Simulation summary

Crystal, Space group, Case, Functional, Calculated band gap [eV]
Ruddlesden-Popper barium orthostannate, "I4/mmm, tetragonal", [001] axis strained uniaxially by +0.8%, WC, 2.7
MgBe2N2, P-3m1, at 1.5 GPa, r2SCAN, 4.7